{"compound": "InGaZnO4 with an amorphous structure", "system": "Zn atom (bonded to 5 O; 3.05 Å from the defect) at interstitial H (charge -1; as H on metal; nearest metals Zn at 1.7 Å, In at 1.8 Å, Ga at 2.9 Å, Zn at 3.0 Å and In at 3.2 Å)", "method": "LAK on r2SCAN geometries", "remark": "such values missed their lab check; a learned potential made the glass; usually not the lowest form at this charge; includes a lasting rearrangement of the glass", "⁶⁷Zn quadrupolar coupling constant C_Q [MHz]": 15.6}